Calculated properties

Compound & System & Method & Remark & Result \\
\hline
amorphous phase of InGaZnO4 (270 K/ps quench) & O atom (neighbours Ga at 1.82 Å (which has 3 O), Zn at 2.07 Å (4 O), Zn at 2.12 Å (5 O), In at 2.38 Å (6 O); 2.65 Å from the defect) at an O vacancy (charge +1; the missing O was bonded to 2 Ga and 1 Zn; nearest metals Ga at 1.8 Å, Ga at 2.0 Å, Zn at 2.5 Å, Zn at 3.1 Å and In at 3.3 Å) & LAK on r2SCAN geometries & not checked against measurements; a learned potential made the glass; this form is never the stable one in HSE06 & contact hyperfine parameter for O-17 -39.6 MHz; oxygen-17 principal hyperfine parameter A of smallest magnitude -24.2 MHz; intermediate-magnitude ¹⁷O A-tensor principal component -24.7 MHz; largest-magnitude principal value of the ¹⁷O hyperfine tensor -69.9 MHz \\
amorphous SiO2 with a surface OH concentration of 4.1 × 10¹⁴ cm⁻² & etch step (*O)3Si(OH) + H2O(g) + NH3(g) → (*O)2Si(OH)2 + *OH + NH3(g) (H2O breaking the Si-O back bond, with NH3 as the proton's relay), initial d(Si-O) = 1.59, 1.62, 1.64, 1.65 Å at the reacting Si, 1.62 Å bond broken, cell area 1.45 nm² & r2SCAN+rVV10 & not checked against measurements; a better way to the gas may need less; one patch of a glass that a learned potential made; one site of one small amorphous model; the surface is metastable, as it has a lower form & desorption energy E_des of the volatile product 0.84 eV \\
Al(acac)* → Al* + acac* on the Ru(10-11) surface & acac: acetylacetonate & harmonic transition-state theory on optB88-vdW//rev-vdW-DF2 & the same calculation in rev-vdW-DF2 missed its lab check on barriers; the barrier may be too low, as DFT didn't follow the whole path & log10 kf(200 °C) in s⁻¹ -1.7; log10 kf(300 °C) in s⁻¹ 0.9; log10 kf(400 °C) in s⁻¹ 2.8; 300 °C reverse rate constant per site at unit coverages, log10(k/s⁻¹) 3.5 \\
amorphous HfO2 with 6.7 OH per nm² & reaction O-H* + HfCp(NMe2)3 → O-Hf(C5H5)(NMe2)2* + HNMe2 (HfCp(NMe2)3 = (cyclopentadienyl)tris(dimethylamido)hafnium) at a full inhibitor layer of ethanol (bound by EtOH + OH* → C2H5O* + H2O; 5.9 per nm²), less one molecule per cell,, 1.19 nm² cell, gas at 10 Pa & transition-state theory on rev-vdW-DF2//r2SCAN+rVV10 & not checked against measurements; one patch of a glass that a learned potential made; with estimated vibrations & log10 of the site-normalized net reaction rate in s⁻¹ at 150 °C, with competing channels neglected -28.8; log10 of the site-normalized net reaction rate in s⁻¹ at 250 °C, with competing channels neglected -24.7; log10 of the site-normalized net reaction rate in s⁻¹ at 350 °C, with competing channels neglected -21.9 \\
Si-I & interstitial hydrogen complexed with interstitial iron, charge +2, spin 3/2, about Cs symmetry, nucleus: Fe with 10 Si at 2.42 to 2.81 Å, part of the defect and with the most spin & DD-PBE0 on HSE06 geometries & - & Voronoi atomic spin population ρ 2.505 electrons \\